Computed values

According to HISS, C on O's site near the interface of amorphous Al2O3 on bixbyite In2O3(001) (2.5 Å into the bixbyite In2O3 from interface 1) (remark: one site in one model; one charge is only metastable; includes a wider rearrangement of the stack; the same calculation in HSE06 missed its lab check) has a +4/+3 ionization level above the VBM of bixbyite In2O3 of 4.23 eV.